Relaxed structures from a DFT study of MeOH adsorbed on fluorinated MgO(111), with 13.1 bridging F per nm²

They can include metastable forms and reference structures, such as a clean host or a free molecule. Learned potentials proposed many of the starting structures, and made any amorphous part.

A slab (CF24H4Mg36O25), relaxed in r2SCAN+rVV10 with the first 24 atoms held:
90
Lattice="10.2758 0 0 -5.1379 8.8991 0 0 0 24" pbc="T T F"
F 3.424 0.003 5
F 8.561 0.003 5
F 0.855 1.486 5
F 5.992 1.486 5
F -1.715 2.969 5
F 3.424 2.969 5
F 0.855 4.452 5
F 5.992 4.452 5
F -1.714 5.936 5
F 3.424 5.936 5
F -4.283 7.419 5
F 0.855 7.419 5
Mg -0.002 0.003 5.961
Mg 5.136 0.003 5.961
Mg 2.567 1.486 5.961
Mg 7.705 1.486 5.961
Mg -0.002 2.969 5.961
Mg 5.136 2.969 5.961
Mg -2.571 4.452 5.961
Mg 2.567 4.452 5.961
Mg -0.002 5.936 5.961
Mg 5.136 5.936 5.961
Mg -2.571 7.419 5.961
Mg 2.567 7.419 5.961
O 1.711 0.003 7.176
O 6.849 0.004 7.178
O 4.28 1.487 7.178
O 9.416 1.486 7.178
O 1.712 2.969 7.175
O 6.849 2.969 7.18
O -0.859 4.452 7.177
O 4.28 4.452 7.177
O -3.427 5.935 7.177
O 1.711 5.936 7.176
O -0.859 7.418 7.175
O 4.279 7.42 7.175
Mg 3.424 0.002 8.384
Mg 8.56 0.005 8.39
Mg 0.853 1.487 8.386
Mg 5.996 1.49 8.398
Mg 3.424 2.969 8.385
Mg 8.556 2.969 8.398
Mg 5.995 4.447 8.396
Mg 0.855 4.451 8.384
Mg -1.715 5.934 8.386
Mg 3.424 5.937 8.384
Mg 0.854 7.42 8.386
Mg 5.991 7.419 8.384
O -0.001 0.002 9.599
O 2.566 1.486 9.597
O 7.704 1.486 9.613
O 0.004 2.969 9.594
O 5.136 2.97 9.608
O -2.572 4.453 9.608
O 2.567 4.452 9.598
O -0.001 5.936 9.597
O 5.134 5.94 9.594
O -2.571 7.419 9.597
O 2.567 7.417 9.599
O -0.005 8.897 9.594
Mg 1.709 0.002 10.81
Mg -0.855 1.483 10.816
Mg 4.272 1.483 10.801
Mg 1.709 2.97 10.812
Mg -0.852 4.458 10.803
Mg 4.274 4.454 10.802
Mg -3.426 5.94 10.804
Mg 1.711 5.936 10.81
Mg -0.858 7.42 10.811
Mg 4.28 7.417 10.813
Mg 1.711 8.898 10.816
Mg 6.851 2.966 10.892
F 3.419 0.002 11.775
F 0.861 1.485 11.777
F 5.961 1.454 11.77
F -1.671 2.979 11.766
F 3.424 2.97 11.78
F 0.858 4.455 11.776
F 5.97 4.485 11.772
F -1.714 5.937 11.778
F 3.422 5.934 11.776
F -4.282 7.418 11.777
F 0.852 7.413 11.776
F 3.426 8.896 11.776
O 6.896 2.885 13.99
H 5.975 2.786 14.244
H 6.845 4.963 14.244
H -1.843 4.175 14.255
C 7.397 4.079 14.578
H 7.376 4.034 15.672

A slab (CF24H4Mg36O25), relaxed in r2SCAN+rVV10 with the first 24 atoms held:
90
Lattice="10.2758 0 0 -5.1379 8.8991 0 0 0 24" pbc="T T F"
F 3.424 0.003 5
F 8.561 0.003 5
F 0.855 1.486 5
F 5.992 1.486 5
F -1.715 2.969 5
F 3.424 2.969 5
F 0.855 4.452 5
F 5.992 4.452 5
F -1.714 5.936 5
F 3.424 5.936 5
F -4.283 7.419 5
F 0.855 7.419 5
Mg -0.002 0.003 5.961
Mg 5.136 0.003 5.961
Mg 2.567 1.486 5.961
Mg 7.705 1.486 5.961
Mg -0.002 2.969 5.961
Mg 5.136 2.969 5.961
Mg -2.571 4.452 5.961
Mg 2.567 4.452 5.961
Mg -0.002 5.936 5.961
Mg 5.136 5.936 5.961
Mg -2.571 7.419 5.961
Mg 2.567 7.419 5.961
O 1.711 0.003 7.177
O 6.848 0.002 7.176
O -0.858 1.486 7.177
O 4.279 1.486 7.177
O 1.71 2.969 7.177
O 6.848 2.969 7.177
O -0.858 4.452 7.178
O 4.28 4.453 7.176
O -3.427 5.936 7.176
O 1.711 5.936 7.177
O -0.858 7.419 7.177
O 4.28 7.419 7.177
Mg 3.424 0.002 8.387
Mg 8.561 0.004 8.387
Mg 0.854 1.487 8.387
Mg 5.992 1.486 8.386
Mg -1.714 2.971 8.391
Mg 3.423 2.97 8.388
Mg 0.853 4.453 8.392
Mg 5.992 4.453 8.387
Mg -1.713 5.934 8.391
Mg 3.423 5.935 8.388
Mg -4.283 7.418 8.386
Mg 0.854 7.418 8.389
O -0.002 0.004 9.601
O 5.135 0.004 9.599
O 2.566 1.486 9.6
O 7.703 1.484 9.596
O -0.001 2.967 9.605
O 5.135 2.969 9.599
O -2.572 4.454 9.6
O 2.57 4.453 9.598
O -0.002 5.937 9.602
O 5.136 5.937 9.599
O -2.571 7.419 9.599
O 2.568 7.421 9.6
Mg 6.85 0.005 10.814
Mg -0.859 1.49 10.813
Mg 4.279 1.485 10.814
Mg 1.711 2.972 10.816
Mg 6.843 2.97 10.809
Mg -0.857 4.45 10.839
Mg 4.277 4.453 10.816
Mg 1.712 5.939 10.817
Mg 6.848 5.934 10.816
Mg -0.857 7.418 10.817
Mg 4.281 7.42 10.813
Mg -3.424 8.898 10.805
F 3.421 0.004 11.777
F 8.565 0.006 11.78
F 0.862 1.475 11.786
F 5.991 1.486 11.777
F 3.423 2.966 11.778
F 8.543 2.962 11.762
F 0.867 4.457 11.765
F 5.989 4.453 11.776
F -1.719 5.941 11.779
F 3.427 5.939 11.776
F -4.283 7.422 11.777
F 0.856 7.424 11.776
H 0.496 2.125 14
H 8.528 1.555 14.121
O -0.093 2.833 14.271
C -1.264 2.245 14.82
H 8.32 3.059 15.032
H 9.22 1.714 15.755

A slab (CF24H4Mg36O25), relaxed in r2SCAN+rVV10 with the first 24 atoms held:
90
Lattice="10.2758 0 0 -5.1379 8.8991 0 0 0 24" pbc="T T F"
F 3.424 0.003 5
F 8.561 0.003 5
F 0.855 1.486 5
F 5.992 1.486 5
F -1.715 2.969 5
F 3.424 2.969 5
F 0.855 4.452 5
F 5.992 4.452 5
F -1.714 5.936 5
F 3.424 5.936 5
F -4.283 7.419 5
F 0.855 7.419 5
Mg -0.002 0.003 5.961
Mg 5.136 0.003 5.961
Mg 2.567 1.486 5.961
Mg 7.705 1.486 5.961
Mg -0.002 2.969 5.961
Mg 5.136 2.969 5.961
Mg -2.571 4.452 5.961
Mg 2.567 4.452 5.961
Mg -0.002 5.936 5.961
Mg 5.136 5.936 5.961
Mg -2.571 7.419 5.961
Mg 2.567 7.419 5.961
O 1.71 0.003 7.177
O 6.849 0.004 7.178
O -0.859 1.486 7.179
O 4.281 1.486 7.176
O 1.71 2.969 7.177
O 6.849 2.968 7.178
O -0.858 4.451 7.177
O 4.28 4.452 7.176
O -3.428 5.936 7.174
O 1.71 5.935 7.175
O -0.858 7.419 7.176
O 4.28 7.42 7.177
Mg 3.424 0.004 8.384
Mg 8.563 0.008 8.398
Mg 0.848 1.486 8.396
Mg 5.994 1.486 8.39
Mg 3.424 2.968 8.384
Mg 8.563 2.964 8.398
Mg 0.854 4.451 8.386
Mg 5.994 4.452 8.386
Mg -1.716 5.935 8.384
Mg 3.422 5.936 8.383
Mg -4.284 7.42 8.385
Mg 0.856 7.419 8.386
O -0.001 0.003 9.608
O 5.135 0.002 9.599
O 2.571 1.486 9.594
O 7.706 1.485 9.613
O -0.001 2.969 9.608
O 5.135 2.97 9.599
O -2.574 4.458 9.594
O 2.567 4.452 9.597
O -0.002 5.936 9.597
O 5.136 5.935 9.597
O -2.571 7.418 9.598
O 2.564 7.413 9.594
Mg 6.845 0.001 10.816
Mg 4.278 1.486 10.813
Mg 1.713 2.972 10.804
Mg 6.844 2.971 10.816
Mg -0.856 4.46 10.803
Mg 4.279 4.451 10.81
Mg -3.426 5.935 10.812
Mg 1.712 5.936 10.811
Mg -0.858 7.42 10.81
Mg 4.281 7.41 10.801
Mg -3.424 8.898 10.802
Mg 9.413 1.486 10.892
F 3.423 0.001 11.776
F 0.893 1.484 11.772
F 5.986 1.486 11.776
F -1.728 3.012 11.766
F 3.422 2.97 11.777
F 0.856 4.454 11.778
F 5.988 4.457 11.776
F -1.714 5.94 11.776
F 3.424 5.931 11.775
F -4.284 7.419 11.78
F 0.851 7.414 11.776
F 3.411 8.858 11.77
O 9.312 1.483 13.987
H 9.687 0.638 14.248
H 0.858 2.483 14.248
H -0.621 3.46 14.243
C -0.187 2.519 14.575
H -0.223 2.484 15.669
